First-principles data

1. [Ru(C10H12N2O8)(OH)]²⁻ in aqueous solution, octahedral, doublet, ligand bound by 2 amine N and 3 carboxyl O; ligand, in any protonation state: ethylenediaminetetraacetate: ωB97M-V/SMD//B3LYP-D4 with no outer waters intrinsic atomic orbital partial charge on ruthenium 1.22 e, intrinsic atomic orbital charge on the ethylenediaminetetraacetate ligand -2.65 e, IAO charge on the hydroxide ligand -0.56 e, IAO partial charge of the most positively charged hydrogen atom 0.374 e, spin density condensed to the ruthenium atom 0.88
2. aqueous [RuO2(C6H6O7)(H2O)], trigonal bipyramidal, triplet, ligand bound by 1 alcohol O and 1 carboxyl O, protonated at carboxyl O ×2; ligand, in any protonation state: citrate: ωB97M-V/SMD//B3LYP-D4 with no outer waters intrinsic atomic orbital partial charge on ruthenium 1.76 e, ligand IAO charge, citrate -0.96 e, average partial charge on an oxo oxygen atom from intrinsic atomic orbital analysis -0.51 e, net IAO charge on the coordinated water molecule 0.22 e, IAO partial charge of the most positively charged hydrogen atom 0.454 e, spin density condensed to the ruthenium atom 0.88